Computed values

Calculations on the (110) surface of Cr3Si4 (I4/mmm) (no spin) with DFT (r2SCAN) yield a workfunction of 4.45 eV. With hybrid DFT (HSE06), we obtain for ZnGaO₅P (Pnnm) a computed VBM–CBM gap of 4.37 eV. Calculations on the La-Pd-Ag compound LaPd₄Ag (Cmmm) with DFT (r2SCAN) yield an enthalpy of formation of -0.56 eV/atom. With r2SCAN, of the electrons alone, at long wavelengths, we obtain for the mercury molybdenum oxide Hg₃MoO₄ (P2/c) a Δn of 1.060 and a refractive index n of 2.937. With DFT-PBEsol, we obtain for the C15 Cr₂Zr(210) surface (spin-restricted) a specific surface energy of 2.98 J m⁻². Calculations on Sc4MgB4ON2 (R3m) with DFT (r2SCAN) yield an electrical resistivity of a square nanowire 8 nm wide at room temperature (r2SCAN, with any SOC correction) of 54.1 uOhm cm, an electron Drude lifetime τD at room temperature from r2SCAN, with spin–orbit correction if any of 13.7 fs, a phonon-limited resistivity at 77 K from the Ziman formula (r2SCAN, including any spin-orbit correction) of 2.17 uOhm cm, a plasma energy ħω_p calculated with r2SCAN, including any SOC shift of 2.49 eV, a relative increase in electron-phonon resistivity with temperature at room temperature in r²SCAN (spin-orbit correction included, if any) of 0.508 % per K and an electrical resistivity anisotropy ratio (max/min) of 112.99. With r2SCAN+rVV10, we obtain for the lanthanum bismuth telluride La₂BiTe₃ (Pccm) a calculated density of 7.46 g/cm^3, an energy relative to competing phases of 21 meV atom⁻¹, an E_coh of 4.61 eV/atom and a total DOS at the Fermi energy of 0.14 per eV per atom. Calculations on monoclinic zirconia with DFT (r2SCAN) yield a magnetic moment per atom of 0.00 μB/atom. With r2SCAN+U, we obtain for the barium chromium vanadium oxide BaCr₂VO₆ (C2/m) a calculated density of 5.21 g/cm^3 and an energy relative to competing phases of 67 meV atom⁻¹. Calculations on the platinum silicide PtSi₂ (Cmce) with rev-vdW-DF2 yield a mean atomic volume of 15.7 Å^3/atom. With a learned potential, at 300 K with vibrations, on a structure that the potential relaxed and DFT didn't, we obtain for the scandium tantalum sulfide Sc₃TaS₇ (Cccm) a MLIP atomic volume at room temperature with phonon contributions of 24.91 Å^3/atom. Calculations on Ga₆GeAs₄Se₅ (C2) with hybrid DFT (HSE06) yield a computed VBM–CBM gap of 1.49 eV. Calculations on TaBiOF₆ (Aem2) with r2SCANh yield an electronic dielectric constant of 2.78, a frequency of the lowest Γ-point optical mode of 26 1/cm and a highest phonon frequency at Γ with the non-analytical term correction of 986 1/cm. With DFT (r2SCAN), we obtain for the calcium neodymium scandium telluride CaNd₆Sc₇Te₁₄ (R3̄) (wavelength: 633, thickness: 10) a color coordinate difference a* − b* of 34. With derived from AMSET without the carriers' screening of phonons (r2SCAN's bands fitted to HSE06's, with spin-orbit coupling), and from the phonons' Boltzmann equation (r2SCAN), we obtain for the lanthanum molybdenum oxide LaMo₃O₆ (P1̄) (temperature: 900, bands: hse06, carriers: electrons, doping: 19) an n-type zT_max at 900 K with κ_lat extrapolated from 300 K of 0.11. Calculations on MgTiB₂O₆ (R3̄) with DFT (r2SCAN) yield a mean atomic volume of 9.1 Å^3/atom. With DFT-PBEsol, we obtain for LiSi₇B₆ (Cmce) (compare: mixture) a PBEsol band gap of 0.00 eV. With HSE06+D3, we obtain for Ga₂As₂HBr (R3m) a computed minimum direct band gap of 1.95 eV and a calculated density of 4.70 g/cm^3. Calculations on the magnesium hafnium vanadium oxide Mg₉HfV₃O₁₄ (Pm) with r2SCAN+U yield a calculated density of 4.78 g/cm^3 and an energy relative to competing phases of 38 meV atom⁻¹. With DFT (r2SCAN), we obtain for the Ra-Hg-Sn-Bi compound Ra₈Hg₄Sn₃Bi (Pm3̄m) a computed VBM–CBM gap of 0.00 eV. With r2SCAN+rVV10, we obtain for the strontium silver antimonide Sr₂AgSb (Fm3̄m) a calculated density of 5.49 g/cm^3, an energy relative to competing phases of 85 meV atom⁻¹ and an E_coh of 3.26 eV/atom. Calculations on Nb₈Bi₂SrO₈F₃₂ (P2) with r2SCANh yield a mean atomic volume of 16.6 Å^3/atom. Calculations on WBaNF₅ (Cm) with hybrid DFT (HSE06) yield an enthalpy of formation of -2.75 eV/atom. Calculations on the hafnium titanium beryllium silicide HfTiBe₂Si₂ (P3̄m1) with DFT (r2SCAN) yield an electron-phonon resistivity at room temperature along the direction of highest conductivity of 14.64 uOhm cm, an electrical resistivity anisotropy ratio (max/min) of 1.34, a phonon-limited resistivity at 77 K from the Ziman formula (r2SCAN) of 1.46 uOhm cm, a temperature coefficient of resistivity (TCR) due to electron-phonon scattering at room temperature, calculated with r2SCAN of 0.432 % per K, a Drude relaxation time at room temperature (r2SCAN) of 37.3 fs and a r2SCAN plasma frequency of 2.87 eV.